We ran r2SCAN+rVV10 on a vacuum-separated HfO2 (101) slab containing 8 cation planes and constructed from the non-centrosymmetric orthorhombic structure (space group Pca2_1) (polar direction c, 36 Å² surface cell with 1 H⁺ attached to the negative face and 1 OH⁻ to the positive face) (remark: not checked against measurements) and found that its relaxation of the metal-layer spacing d_7,8 compared with the bulk crystal (first layer on the positive side of the polarization) is -10.9 %.
We ran optB88-vdW//rev-vdW-DF2 on Ru(hfac)(CO) adsorbed on Ru(0001) (hfac: hexafluoroacetylacetonate) (remark: the same calculation in rev-vdW-DF2 missed its lab check) and found that its formation energy referenced to solid Ru and gas-phase CH4, H2O, HF and H2 is 9.34 eV.